First-principles data

Compound; Theory; Remark; Result
decomposition of adsorbed Rh(C2H5)(PF3)2 to adsorbed Rh(PF3)2 and adsorbed C2H5 on the Rh(111) surface; optB88-vdW//rev-vdW-DF2; the same calculation in rev-vdW-DF2 missed its lab check; barrier height from the adsorbed reactant to the transition state 0.50 eV
dissociation of adsorbed MoOCl3 into MoOCl2* and Cl* on Si-terminated Mo3Si(110); r²SCAN+rVV10//rev-vdW-DF2; the same calculation in rev-vdW-DF2 missed its lab check; "barrier height from the adsorbed reactant to the transition state 0.18 eV; TS energy vs. gas-phase reactant -3.07 eV"